Calculated properties

[PBEsol on r2SCAN+rVV10 geometries] superlattice of alternating rutile TiO2 and ZrO2 layers in the (100) orientation, repeat unit of 7 + 1 cation layers, cell fully relaxed in P2, parent rutile coordinate system (remark: this method missed its lab check; the rutile cell can't hold a distortion that may lower it): ε_∞,aa = 7.12, clamped-ion permittivity along the b axis = 7.16, high-frequency relative permittivity parallel to the c axis = 8.37
[r²SCAN] ZnO in P63mc, interstitial Na at the threading mixed (a+c) dislocation, Burgers vector 1/3⟨11-23⟩, line along [0001], glide plane (1-100), lowest core structure found, one defect per 10.4 Å of line (remark: this method missed its lab check in Si; may not be converged with the cell's size): dislocation binding energy of the defect with charge +1, positive if attractive = 1.40 eV
[HSE06] m-HfO2, W-vacancy pair (WHf–VO), charge +2, spin 1, on the O site with 3 Hf at a mean 2.08 Å, about C1 symmetry, nucleus: Hf with 7 O at 2.04 to 2.35 Å, 3.48 Å from the atom with the most spin (remark: hardly checked against measurements for such a metal; the isotropic part lacks core polarization): smallest-magnitude principal value of the ¹⁷⁷Hf hyperfine tensor = 11.3 MHz, intermediate-magnitude principal value of the ¹⁷⁷Hf hyperfine tensor = 11.8 MHz, hafnium-177 hyperfine interaction tensor eigenvalue farthest from zero = 13.3 MHz
[GGA-PBEsol] β-Si3N4(0001) with 6.0 NH2 and 6.0 NH per nm², band of the twist of NH2 bonded to Hf and Si (mixed with the wag of NH2 bonded to Hf and Si; the higher in wavenumber of 2 such; one mode per cell) at the reacting site after the step N-HfCl(NH2)2* + NH3 → N-Hf(NH2)3* + HCl (earlier: HfCl4 binds at N-H and loses Cl as HCl, then NH3 replaces the grafted group's Cl with NH2, releasing HCl (twice)), 1.5 nm² cell (remark: not checked against measurements; the product may have lower forms): infrared intensity per cell for polarization perpendicular to the surface = 21 km/mol
[r²SCAN] amorphous oxide of In and Zn in the atomic ratio 1:1, In atom (bonded to 5 O; 3.98 Å from the defect) at an O vacancy (charge +2; the missing O was bonded to 4 In; nearest metals In at 2.2 Å, In at 2.3 Å, In at 2.4 Å, In at 2.8 Å and Zn at 3.2 Å) (remark: not checked against measurements; a learned potential made the glass; without the cell's charged background, about 0.2 eV higher per unit of positive charge; with the core hole its sign may differ): In 1s BE shift (initial state only) vs. mean In BE of the defect-free film = 0.55 eV, change in the atom's initial-state In 1s binding energy on introducing the defect = 0.02 eV
[r2SCAN+rVV10] AlSb (aluminum antimonide) in F-43m, cubic, K interstitial (K_{i}): net atomic charge of K from Bader analysis, defect charge state +1 = 0.60 e
[r2SCAN+rVV10] antipolar orthorhombic (Pbca) Hf0.5Zr0.5O2 with Cr on 18.8% of the cation sites and compensating vacancies on 4.69% of the O sites, stress-free, one quasi-random Hf13Zr13Cr6O61 cell: CN_eff(Cr) = 5.3, average bond distance of Cr to its bonded neighbors = 2.000 Å, CN_eff(Hf) = 6.5, average bond distance of Hf to its bonded neighbors = 2.120 Å, CN_eff(Zr) = 6.6, average bond distance of Zr to its bonded neighbors = 2.135 Å
[rev-vdW-DF2] the reaction SiHCl3* → SiCl3* + H* on Si-terminated NbSi2(10-12) precovered with 7.8 CH3 per nm², 1.53 nm² cell (remark: this method missed its lab check on clean surfaces' barriers; the surface itself rearranges; the layer rearranges into a higher form than its reference, and a lower one may exist; may include a further rebuilding of the surface; the saddle is mainly another motion than the bond's breaking; the clean surface's value is doubtful): difference in gas-referenced transition-state energy between the covered and clean surfaces (covered − clean) = 1.04 eV
[HSE06] β-Ga2O3 in C2/m, Mg on Ga's site next to Sn on Ga's site, charge +1, spin 1/2, on the Ga site with 6 O at a mean 2.00 Å and the Ga site with 6 O at a mean 2.00 Å, about C1 symmetry, nucleus: O with 2 Ga at 1.92 to 2.09 Å and 1 Mg at 2.12 Å, with the most spin: p-orbital spin population in the atom's PAW sphere = 0.694 electrons
[HSE06] ordered Hf0.5Zr0.5O2 in Pc, monoclinic, Si-O pair (Si_{Hf}–O_{i}), polar orthorhombic phase, Hf and Zr in alternate (001) planes, charge +1, spin 1/2, about C1 symmetry, nucleus: O with 1 Si at 1.80 Å, 2 Zr at 2.12 to 2.79 Å and 1 Hf at 2.31 Å, 2.49 Å from the atom with the most spin (remark: this charge is never the stable one): p-orbital spin population in the atom's PAW sphere = 0.015 electrons
[HSE06] C substituting for Si near the SiO2/4H-SiC interfaces on the (0001) and (000-1) faces, model 3, 4.1 Å into the amorphous SiO2 from interface 1, the Si face, (0001), of 4H-SiC against SiO2, at a site bonded to 4 O, Fermi level at the VBM of 4H-SiC, against graphite and Si (remark: one site in one model; not checked against measurements): formation energy (q = +1) = 6.74 eV
[harmonic transition-state theory on rev-vdW-DF2] reaction Ni(CH2CHCH2)(Cp)* → Ni(Cp)* + CH2CHCH2* on Ni/Si-terminated NiSi(111) precovered with 2.6 H per nm², slab area 1.16 × 10⁻¹⁴ cm² per cell (remark: this method missed its lab check on clean surfaces' barriers; the layer rearranges into a higher form than its reference, and a lower one may exist; the barrier may be too high, as the path starts above the reactants' lowest state; may be too fast, as any rise to the separated fragments isn't counted): lg(k_fwd/s⁻¹) at 200 °C = 4.2, lg(k_fwd/s⁻¹) at 300 °C = 5.8, lg(k_fwd/s⁻¹) at 400 °C = 7.0